Calculated properties

Fe2W2MoO12 (Pbcn), element: Li by r²SCAN+U -> average binding energy per Li atom in the voids 3.02 eV, average lithium insertion voltage 3.02 V, ΔV/V0 on Li insertion 1.7 %, inserted Li per f.u. 2, E_hull of the Li-filled phase (that phase excluded from the hull) 49 meV/atom
BaSr4Te5 (I4/mmm) by r²SCAN+rVV10 -> magnetization M 0.0 μB/atom
TiTaAl2 (I4/mmm) by r²SCAN -> mass density 7.24 g cm⁻³, formation energy with respect to competing phases 20 meV/atom, E_coh 5.34 eV/atom, DOS at the Fermi level 0.59 per eV per atom
Rb2BeSiTe2Se2 (C2/c) by PBEsol -> E_form -0.7 eV/atom